crystal & space group & theory & remark & net moment [μB per atom] \\
\hline
Fe3Pd & P4/mmm & DFT (r2SCAN) & - & 2.3 \\
Ba2Ti6O & P-3m1 & DFT (PBEsol) & - & 0.0 \\
hexagonal SnYZn & P63/mmc & DFT (r2SCAN) & - & 0.0 \\
hexagonal CuMgN & P63/mmc & hybrid DFT (HSE06) & - & 0.0 \\
HfNb2B2N2 & R-3m & rev-vdW-DF2 & - & 0.0 \\
tetragonal Au2SiTe4Zn & I-4 & DFT (r2SCAN) & - & 0.0 \\
rhombohedral Dy2H4S & R-3m & r²SCAN+rVV10 & 4f moments left out & 0.0 \\
orthorhombic BiLa12Ni5 & Immm & DFT (r2SCAN) & - & 0.0 \\
triclinic MgGa(CN2)2(OH) & P1 & r²SCANh & - & 0.0 \\
fluorite-type lead fluoride & - & r²SCAN+rVV10 & - & 0.0 \\
tetragonal Pd4SeW5 & P4/mmm & DFT (r2SCAN) & - & 0.0 \\
tetragonal Bi2CdO4 & P42/mbc & DFT (r2SCAN) & - & 0.0 \\